NbWGeC3 in P3m1 / HSE / calculated E_gap 0.00 eV